First-principles data

| formula | symmetry | case | method | result |
|---|---|---|---|---|
| BaK2O7Ta2 | I4/mmm | - | GGA-PBEsol | lowest zone-center optical phonon frequency (negative if imaginary) 68.72 cm^-1 |
| Al2MoPt | P4/mmm | (001)-plane biaxial strain: -3%, cell clamped out of plane | r²SCAN-L | calculated band gap 0.00 eV |